Calculated properties

Formula	System	Method	Remark	Result
amorphous HfO2 with 6.7 OH/nm²	reaction O-H* + Hf(MeCp)2Me2 → O-Hf(MeCp)2Me* + CH4 (Hf(MeCp)2Me2 = dimethylbis(methylcyclopentadienyl)hafnium) at a full inhibitor layer of aniline (bound by aniline + OH* → C6H6N* + H2O; 4.2 per nm²), 10 Pa gas pressure, 1.19 nm² cell	transition-state theory on rev-vdW-DF2//r2SCAN+rVV10	not checked against measurements; crowded by its periodic images; from a constrained structure, not a true saddle; one patch of a glass that a learned potential made; with estimated vibrations	log10 of the forward rate constant from the adsorbed state (s⁻¹) at 250 °C -38.3
methylated amorphous SiO2 (a model of SiOCH), with 2.8 Si-CH3 and 1.4 OH per nm²	reaction [C2H3O2]* + Ru(tmm)(CO)3 → [C2H3O2]Ru(tmm)(CO)2* + CO (Ru(tmm)(CO)3 = tricarbonyl(trimethylenemethane)ruthenium) at a full inhibitor layer of acetic acid (bound by AcOH + OH* → C2H3O2* + H2O; 0.7 per nm²), 1.45 nm² cell, gas at 10 Pa	transition-state theory on HSE06-D3(BJ)//r2SCAN+rVV10	not checked against measurements; an unconfirmed saddle; one patch of a glass that a learned potential made; the slab may have a lower form; with estimated vibrations	log10 of the forward rate constant from the adsorbed state (s⁻¹) at 250 °C -6.8
clean ruthenium (0001) surface	reaction HfI4 → HfI3* + I* at a full inhibitor layer of butanethiol (bound by BuSH → C4H9S* + ½ H2; 5.7 per nm²), less one molecule per cell,, 10 Pa gas pressure, 1.57 nm² cell	transition-state theory on optB88-vdW//r2SCAN+rVV10	not checked against measurements; from a constrained structure, not a true saddle; the top may be a constrained point on the way into the layer; with estimated vibrations	log10 of the forward rate constant from the adsorbed state (s⁻¹) at 250 °C -20.5
amorphous Si3N4 with 4.3 NH2 and 4.3 NH per nm²	reaction [C11H19O2]* + Ru(tmm)(CO)3 → [C11H19O2]Ru(tmm)(CO)2* + CO (Ru(tmm)(CO)3 = tricarbonyl(trimethylenemethane)ruthenium) at a full inhibitor layer of 2,2,6,6-tetramethyl-3,5-heptanedione (enol) (bound by Hthd + NH2* → C11H19O2* + NH3; 1.7 per nm²), less one molecule per cell,, 1.16 nm² cell, gas at 10 Pa	transition-state theory on rev-vdW-DF2//r2SCAN+rVV10	not checked against measurements; an unconfirmed saddle; its edge-sharing tetrahedra may be unusually reactive; one patch of a glass that a learned potential made; the reference layer relaxed to a lower form; the slab has a lower form; with estimated vibrations	log10 of the forward rate constant from the adsorbed state (s⁻¹) at 250 °C -7.5
amorphous Al2O3 with 7.2 OH/nm²	reaction [C6H4N3]* + MoCl5 → Cl* + [C6H4N3]MoCl4 at a full inhibitor layer of benzotriazole (bound by benzotriazole + OH* → C6H4N3* + H2O; 3.6 per nm²), less one molecule per cell,, 10 Pa gas pressure, 1.11 nm² cell	transition-state theory on optB88-vdW//r2SCAN+rVV10	not checked against measurements; from a constrained structure, not a true saddle; one patch of a glass that a learned potential made; the slab has a lower form; the true top may be higher; with estimated vibrations	log10 of the forward rate constant from the adsorbed state (s⁻¹) at 400 °C 1.3
bare W(110)	reaction [C2H5S]* + Mo(CO)6 → [C2H5S]Mo(CO)5* + CO at a full inhibitor layer of ethanethiol (bound by EtSH → C2H5S* + ½ H2; 6.1 per nm²), less one molecule per cell,, 1.48 nm² cell, gas at 10 Pa	transition-state theory on optB88-vdW//r2SCAN+rVV10	not checked against measurements; an unconfirmed saddle; other bonds change too; with estimated vibrations	log10 of the forward rate constant from the adsorbed state (s⁻¹) at 250 °C 4.4
clean molybdenum (110) surface	reaction Mo(NtBu)2(NMe2)2 → Mo(NtBu)(NMe2)2* + NtBu* (Mo(NtBu)2(NMe2)2 = bis(tert-butylimido)bis(dimethylamido)molybdenum) at a full inhibitor layer of 3-hexyne (bound by hexyne → C6H9* + ½ H2; 3.3 per nm²), less one molecule per cell,, 10 Pa gas pressure, 1.54 nm² cell	transition-state theory on rev-vdW-DF2//r2SCAN+rVV10	not checked against measurements; a higher saddle may lie on the way; from a constrained structure, not a true saddle; the inhibitors move aside, over an unknown barrier; with estimated vibrations	log10 of the forward rate constant from the adsorbed state (s⁻¹) at 250 °C -21.0